crystal & space group & case & method & remark & result \\
\hline
In2AlGaSb2As2 & Fmm2 & - & MACE-MPA-0 (machine-learned potential) & - & volume per atom 29.6 Å^3/atom \\
trigonal Al₃NP₂ & P3m1, trigonal & - & DFT (r2SCAN) & - & cell parameter a 3.609 Å; unit-cell edge length c 8.958 Å; volumetric mass density 2.578 g/cm3; average distance from each atom to its closest neighbor 2.129 Å \\
rhombohedral Ru₂RhNiAl₄ & R3̄m, rhombohedral & -2% [0001] uniaxial strain & DFT (PBE) & - & volume per atom 13.0 Å^3/atom \\
CuAlI4 & - & sheet, +1% biaxial strain in its plane & MACE-MPA-0 (machine-learned potential) & without LO-TO splitting & maximum zone-center phonon frequency (no LO-TO splitting) 278 cm-1 \\
monoclinic PdNiSi₂ & P2₁, monoclinic & - & rSCAN & - & N(E) within ~0.2 eV of EF 0.295 states/eV per atom \\
PbSnO3 & P4mm & - & DFT (PBEsol) & doubtful & reciprocal of the direction-averaged inverse hole effective mass 1.670 m0 \\
Bi2InGaO6 & P-6m2 & - & SevenNet-0+D3(BJ) (machine-learned potential) & - & volume per atom 14.5 Å^3/atom \\
GeC3Si6 & Cm & +2% biaxial strain in the (001) plane, other dimensions held & GFN1-xTB (tight binding) & - & elastic strain energy 11.15 meV atom⁻¹; avg. in-plane stress (+ = tension) 5.571 GPa \\